DFT results

formula & system & functional & remark & result \\
\hline
gas-phase reaction B(OMe)3 + H2O → B(OH)(OMe)2 + MeOH & - & r²SCAN-D4//PBE0-D3(BJ) & not checked against measurements; the barrier from the reactants' complex may be much higher & single-step enthalpy barrier at 298 K from separated reactants 81.9 kJ/mol \\
O-precovered Ru(0001) (0.25 ML, hcp sites, 2×2) & B atom (in B2H5; bonded to 3 H and B, and to 2 Ru of the surface; one of 2 alike) of reacted B2H6 (split into B2H5 (on Ru) and H (on Ru)), coverage 0.99 per nm² & r²SCAN ΔSCF on r²SCAN+rVV10 geometries & not checked against measurements; other products may be lower & B 1s binding energy shift with respect to B bound to 4 H and another B in gaseous B$_2$H$_6$ (adsorbate-free surface's work function added) -2.92 eV; initial-state contribution to the B 1s core-level shift relative to B bonded to 4 H and B in gas-phase B$_2$H$_6$ (work function of the adsorbate-free surface added) 0.74 eV; core-hole relaxation part of the work-function-corrected ΔE$_B$(B 1s) w.r.t. B attached to 4 H and B in gas-phase B$_2$H$_6$ (adsorbate-free surface's φ added) -3.66 eV \\
insertion reaction SiH$_2$(CH$_3$)$_2$ + SiH$_2$ → CH$_3$SiH(CH$_3$)SiH$_3$ in the gas phase & - & transition-state theory with Eckart tunneling on PW6B95-D3(BJ)//ωB97X-D3(BJ) & the same calculation in ωB97M-V missed its lab check on rates; in ωB97M-V at 300 °C it's limited by collisions, so only an upper bound; a lower saddle may exist; overstated, as the saddle lies below the reactants; may be far slower at low pressure & log10 of the high-pressure-limit rate constant (cm³ molecule⁻¹ s⁻¹) at 100 °C -9.3; log10 of the high-pressure-limit rate constant (cm³ molecule⁻¹ s⁻¹) at 200 °C -9.3; log10 of the high-pressure-limit rate constant (cm³ molecule⁻¹ s⁻¹) at 300 °C -9.2; log10 of the high-pressure-limit rate constant (cm³ molecule⁻¹ s⁻¹) at 400 °C -9.2 \\
reaction CH3* → CH2* + H* on Al-terminated RuAl(100) precovered with 5.6 CH3 per nm² & 1.07 nm² cell & r²SCAN+rVV10//rev-vdW-DF2 & the same calculation in rev-vdW-DF2 missed its lab check on clean surfaces' barriers & E$_a$,rev (from separately adsorbed products) 1.01 eV; ΔΔE_TS (covered − clean, each vs. gas phase) 0.06 eV \\
CH$_2$CH(ads) → C$_2$H$_2$(ads) + H(ads) on Si-terminated NiSi$_2$(111) & - & rev-vdW-DF2 & this method missed its lab check & intrinsic activation energy of the surface step, from the adsorbed reactant 1.38 eV \\
gaseous MoO2(NEt2) & name: (diethylamido)dioxomolybdenum & ωB97M-V//ωB97X-D3(BJ) & - & cation relaxation energy (E$_{relaxed}$ − E$_{neutral}$ geometry) -0.32 eV; ΔE$_{relax}$ (anion, neutral geometry → anion geometry) -0.15 eV \\
the Σ33 (714)[11-2] symmetric tilt grain boundary in fcc Rh & - & r2SCAN & not checked against measurements; the work of separation may be too high; may not be converged & W$_{sep}$ (work of separation) 3.96 J m-2 \\
adsorbed cobalt cluster of 6 atoms on single-layer MoSe$_2$ & lowest form found, unreacted with the surface & rev-vdW-DF2 & the same calculation in r2SCAN+rVV10 missed its lab check; rests on an intact structure that is metastable against reacting with the surface; a cluster changed between flat and heaped in this method; the flat form isn't level & ΔE for detaching one adatom to infinite separation on the surface 1.36 eV; binding energy relative to separate adsorbed clusters of 4 and 2 atoms (positive if bound) 1.71 eV; binding energy relative to separate adsorbed clusters of 3 and 3 atoms (positive if bound) 2.35 eV \\
alpha-AlF$_3$ (01$\bar{1}$2), 5-fold coordinated site & reaction AlH2* + F* + H2(g) → AlH3* + HF(g) at a top Al atom (originally bonded to 5 F), 1.92 nm² cell & r²SCAN+rVV10 & not checked against measurements & reaction energy for uptake of the ligand 2.38 eV \\
a-In–Ga–Zn–O with cation ratio In:Ga:Zn = 1:1:4 & Zn atom (bonded to 4 O; 2.58 Å from the defect) at interstitial H (charge +1; as a hydroxyl; nearest metals Ga at 2.5 Å, Zn at 2.5 Å, Zn at 2.6 Å, Zn at 2.7 Å and In at 2.8 Å) & HSE06 on r²SCAN geometries & such values missed their lab check; a learned potential made the glass & nuclear quadrupole coupling constant C_Q of ⁶⁷Zn -24.7 MHz \\
a-InSnZnO_x (In:Sn:Zn = 1:1:1) & - & HSE06 & a learned potential made the glass; not checked against measurements & fraction of the lowest unoccupied orbital localized on In 19 %; fraction of the lowest unoccupied orbital localized on Sn 16 %; fraction of the lowest unoccupied orbital localized on Zn 12 %; fraction of the lowest unoccupied orbital localized on O 52 % \\
gaseous CuCp(CNMe)⁻ & doublet, anion of: (cyclopentadienyl)(methyl isocyanide)copper & ωB97X-D3(BJ) & the ion is at best metastable & ZPE correction 3.467 eV \\
Zr-doped SrTiO$_3$ perovskite (1 Zr replacing Ti per 4 f.u.) & (110) film at +2% biaxial strain, space group P1 & PBEsol & not checked against measurements; for one orientation of the dopants & strain energy E$_{strain}$ relative to the zero-stress cell 37.0 meV per formula unit; average in-plane stress (tensile positive) 4.9 GPa \\
insertion reaction NbBr$_5$ + SiCl$_2$ → Nb(SiBrCl$_2$)Br$_4$ in the gas phase & - & ωB97M-V//ωB97X-D3(BJ) & this method missed its lab check on transition metals' reaction enthalpies & H(products) − H(reactants) at 298 K -138.0 kJ/mol; reaction Gibbs energy Δ$_r$G at 100 °C and 1 bar -70.2 kJ/mol; reaction Gibbs energy Δ$_r$G at 200 °C and 1 bar -51.1 kJ/mol; reaction Gibbs energy Δ$_r$G at 300 °C and 1 bar -32.2 kJ/mol; reaction Gibbs energy Δ$_r$G at 400 °C and 1 bar -13.3 kJ/mol \\
amorphous HfO2 with 6.7 OH per nm² & reaction [C5HF6O2]* + Hf(NMe2)4 → NMe2* + [C5HF6O2]Hf(NMe2)3* (Hf(NMe2)4 = tetrakis(dimethylamido)hafnium) at a full inhibitor layer of hexafluoroacetylacetone (enol) (bound by Hhfac + OH* → C5HO2F6* + H2O; 2.5 per nm²), 1.19 nm² cell & r²SCAN+rVV10 & not checked against measurements; from a constrained structure, not a true saddle; one patch of a glass that a learned potential made & ΔE‡ relative to the separated reactants 2.57 eV; E$_{TS}$ − E$_{IS}$, with the adsorbed state as initial state (IS) 3.25 eV \\
gaseous TiF2(OH)2⁺ & doublet, cation of: difluorodihydroxotitanium & ωB97X-D3(BJ) & - & ZPE correction 0.790 eV; smallest harmonic wavenumber 104 cm-1; maximum harmonic vibrational wavenumber 3831 cm-1 \\